First-principles data

Crystal  Case  Theory  Remark  Gibbs free energy increase at 25 °C between the two points that define the ωB97M-V barrier [kJ/mol]
Si–H bond scission by HF(aq) in the Si(SiH<sub>3</sub>)<sub>3</sub>–H cluster model of Si  1 further explicit water, etchant at 1 mol/L, direct path with no adduct  B3LYP-D4/C-PCM  this method missed its lab check  171.8